Calculated properties

MoWCr$_{2}$N$_{4}$ (space group Pmm2, orthorhombic) (+0.75% biaxial strain in the (001) plane) was studied in DFT-PBE, where its total magnetic moment per atom equals 0.33 μ_B/atom.

MnNaK$_{2}$F$_{6}$ (space group I4/mmm, tetragonal) (+2.4% biaxial strain in the (001) plane) was studied in DFT-PBE, where its total magnetic moment per atom equals 0.40 μ_B/atom.

MnO$_{2}$ (space group P4$_{2}$nm, tetragonal) was studied in r2SCAN+rVV10, where its total magnetic moment per atom equals 0.00 μ_B/atom.

VHfS$_{4}$ (space group I$\bar{4}$m2, tetragonal) (at 5 GPa) was studied in WC, where its total magnetic moment per atom equals 0.07 μ_B/atom.